Q: What does LAK on r2SCAN geometries give for R3m-phase InGaZnO₄ doped on the In site at Ce/(Ce + In) = 25 at.% (3.1×10²¹ Ce atoms/cm³) (periodically doped crystal, Ga and Zn segregated by layer, neutral dopants, cell held at the pristine r2SCAN size and shape, no spin-orbit interaction) (remark: not checked against measurements; dopant states pin the Fermi level, so the carrier count is an estimate)?
A: The mean energy of the lowest majority-spin Ce f level in the conduction band (above the valence band edge) is 2.89 eV, the bottom of the lowest majority-spin Ce f level in the conduction band (above the valence band edge) is 2.86 eV, the top of the lowest majority-spin Ce f level in the conduction band (above the valence band edge) is 2.95 eV, the filling of the lowest majority-spin Ce f level in the conduction band is 82 % and the share on Ce of the lowest majority-spin Ce f level in the conduction band is 97 %.